When the (001) surface plane of Ca2PN3 [Cmce, No. 64] (16.8 Å thick film) is calculated with LDA (remark: doubtful: it includes the strain energy of another functional's geometry), the γ_surf is 1.37 J/m².

We ran r²SCAN on Mg substituting for Sr in SrPtPd2As [C2/m] (1 in 6) and found that its density of states within about 0.4 eV of the Fermi energy is 0.424 states/eV per atom.

When a neutral vacancy on the zinc sublattice (site 2 of 4) in Zn7Ga3 [P-1, No. 2] (30-site supercell, μ_Zn at the Zn-rich limit) is calculated with HSE06 (remark: doubtful: it includes the strain energy of another functional's geometry), the E_f is 0.10 eV.

We ran LDA on the (10-10) surface plane of MgYAu2 [P63/mmc, No. 194] (8.0 Å thick film) and found that its WF is 3.64 eV.

When cadmium incorporated on the gallium sublattice in AgCu2GaS4 [Pmn21, No. 31] (1 out of 4) is calculated with r²SCAN, the lattice parameter along the a axis is 7.602 Å, the unit cell dimension b is 6.471 Å, the c lattice constant is 6.355 Å, the avg. dopant–NN distance (4 neighbors) is 2.510 Å and the change in cell volume per atom is 1.495 %.

When Pb substituting for In (site 1 of 2) in In2Al5As7 [R3m] (1 in 6) is calculated with MACE-MPA-0 (machine-learned potential), the substitution energy E_sub is 1.08 eV.

When the (11-20) surface plane of Ti4GaC2S [P-6m2, No. 187] (7.8 Å thick film) is calculated with r²SCAN, the γ_surf is 2.38 J/m².

We ran r²SCAN on RuIrO4 [Cmmm, No. 65] and found that its ΔEf is -1.09 eV atom⁻¹.

When the (110) surface plane of Ti5Ru [P4/mmm, No. 123] (8.5 Å thick film) is calculated with SevenNet-0 (machine-learned potential), the γ_surf is 1.59 J/m².

When a 2D slab of HfTaS3Se [Pm, No. 6] (3-layer stack) is calculated with r2SCAN+D3(BJ) (remark: doubtful), the WF is 5.21 eV.

We ran TM on the (110) surface plane of RhPdNiAl [F-43m, No. 216] (4.2 Å thick film) and found that its WF is 4.86 eV.

We ran SevenNet-l3i5 (machine-learned potential) on the (010) surface of HfPt3Pd4 [Immm] (8.0 Å film) and found that its γ_surf is 1.53 J/m².

When a neutral In vacancy in La5Ag2In [I4/mcm] (32-atom cell, from the pure elements) is calculated with PBEsol, the E_f is 2.01 eV.

We ran mBEEF on the (110) surface plane of MgNb2Ir3 [P4/mmm, No. 123] (8.3 Å thick film) and found that its WF is 4.54 eV.

When Pb substituting for Sn in U2Ru2Sn [P4/mbm] (1 in 6) is calculated with HSE06, the density of states within about 0.4 eV of the Fermi energy is 0.781 states/eV per atom.

When the (10-10) surface of WTi2O6 [P-31m] (17.2 Å film) is calculated with PBEsol (remark: doubtful), the γ_surf is 1.40 J/m².

When Ni3AsS [Pmc21] is calculated with HSE06, the density of states within about 0.2 eV of the Fermi energy is 0.523 states/eV per atom.

When Ti5Mn3In [Imm2] is calculated with PBEsol, the density of states within about 0.4 eV of the Fermi energy is 1.023 states/eV per atom.

We ran r2SCAN-L on the (11-20) surface plane of 3R-CuAlO2 (7.1 Å thick film) and found that its ionisation energy is 4.60 eV.

When the (001) surface of Sr3SeTe2 [Immm] (13.8 Å film) is calculated with GW (G0W0 from PBEsol), the calculated minimum direct band gap is 3.137 eV.

We ran LAK on the (100) surface plane of KHI2 [I4/mcm, No. 140] (11.8 Å thick film) and found that its ionisation energy is 6.22 eV.

We ran r²SCAN on the (010) surface of K2CaSn2S4 [C2/m] (4.0 Å film) and found that its γ_surf is 0.29 J/m².

We ran HSE06 on gittinsite (CaZrSi2O7) and found that its calculated Eg is 6.61 eV.

When the (10-10) surface of Y3RuAl3Sn2 [P-62m] (6.2 Å film) is calculated with PBEsol, the density of states within about 0.2 eV of the Fermi energy is 0.903 states/eV per atom.